Simulation summary

compound	case	theory	remark	electron optical mass [m_e]	bare free-carrier plasmon energy [eV]
Mo-doped Zn2SnO4 (P4122), 12.5% Mo_Zn, 3.1×10²¹ cm⁻³	neutral dopant in a periodic supercell, site coordinated by 6 O, undoped r2SCAN lattice parameters, without SOC	HSE06 on r2SCAN geometries	this method missed its lab check	0.600	2.66
ZnO (P63mc) at a doping level of 2.6×10²¹ cm⁻³ (6.25% substitution of Zn by Hf)	neutral dopants in a periodic supercell, lattice constants fixed at the undoped r2SCAN values, 3m site symmetry, without SOC	TASK on r2SCAN geometries	the same calculation in HSE06 missed its lab check; another form is close in energy, and other methods may prefer it	0.737	3.15
InSb:S (F-43m, N_S = 4.5×10²⁰ cm⁻³, 3.12% of Sb sites)	ordered neutral dopants, r2SCAN+rVV10 lattice parameters of the pristine host, spin-orbit coupling neglected	r²SCAN	the same calculation in HSE06 missed its lab check; the sampled k-points may miss some valleys	0.183	1.84
Cl-substituted 2H-WSe2 (P63/mmc, 6.25% of the Se sublattice, 2.0×10²¹ dopants/cm³)	layered bulk, neutral dopants in a periodic supercell, undoped r2SCAN+rVV10 lattice parameters, without SOC	HSE06 on r2SCAN+rVV10 geometries	this method missed its lab check; the mass is rough, as the band is strongly mixed; the sampled k-points may miss some valleys	0.650	2.07